formula	space group	system	theory	remark	result
AlGe2InSr	P3m1	-	PET-MAD-S 1.6 (machine-learned potential)	-	energy of formation -0.42 eV/atom
SrScCuTe3	Cmcm	(110) surface, 8.0 Å film	r²SCAN+rVV10	-	electron affinity 3.44 eV
AsCuMg	-	thin (11-20)-oriented layer, thickness ≈ 8 Å, indices referred to the ordered cell, Cd substituted for the outermost Mg	HSE	-	theoretical smallest direct gap 0.707 eV
CoMn2V	Fm-3m	(110) surface, 4.0 Å thick layer	r²SCAN	doubtful	work function 4.51 eV
Ga3Rh2RuSc3	P-62m	-	r²SCAN	-	lattice constant a 7.303 Å; lattice constant c 3.204 Å
Bi2PdSn6	P31m	neutral interstitial Bi, 27-atom host supercell	GGA-PBEsol	-	largest shift of a host atom 1.268 Å
Pd4Au	Immm	-	MS0	-	density of states within about 0.4 eV of the Fermi level 1.437 states/eV per atom
Al2Au6GaSr3Zn3	F222	-	PET-OMat-S (machine-learned potential)	-	transverse speed of sound in a polycrystal 1.254 km/s; elastic Debye temperature 150.5 K
CaLa2Te3	P-3m1	-	DFT-LDA	-	density of states within about 0.2 eV of the Fermi level 0.403 states/eV per atom
Bi2PoSe2	R3m	two-dimensional structure, 1 ML	r²SCAN+rVV10	doubtful: it includes the strain energy of another functional's geometry	energy of formation -0.28 eV/atom
B11 TiAu	P4/nmm	Mo substituting for Au, 1 in 16	r²SCAN	-	density of states within about 0.4 eV of the Fermi level 0.631 states/eV per atom
AgCu2O4	C2/c	-	HISS+SOC	-	density of states within about 0.4 eV of the Fermi level 0.247 states/eV per atom